Simulation summary

We ran r²SCAN+rVV10 on a bilayer of ZrSSe (S-Zr-Se from the bottom) on ZrSSe (Se-Zr-S from the bottom) sliding from AcB CbA to AcB AcB stacking (sites lettered from the bottom, anions in capitals) (remark: not checked against measurements) and found that its peak interlayer shear stress (out of AcB AcB stacking) is 394 MPa.

When a bilayer of GaSe-type GaInS2 (S-Ga-In-S from the bottom) on ZrS2 sliding from AbC AbbA to AbC BccB stacking (stacking listed bottom to top, anions in uppercase, layers strained to a common in-plane lattice constant) is calculated with r²SCAN+rVV10 (remark: not checked against measurements; the shear stress is rough), the peak interlayer shear stress (out of AbC AbbA stacking) is 389 MPa.

When a parallel WS$_{2}$ bilayer whose stacking order changes from AbA BcB to AbA CaC as one layer slides over the other (vertical pressure P$_{z}$ = 0.5 GPa, site labels in bottom-up order, uppercase anions) is calculated with optB86b-vdW (remark: not checked against measurements), the maximum lateral force per unit area during interlayer sliding is 557 MPa.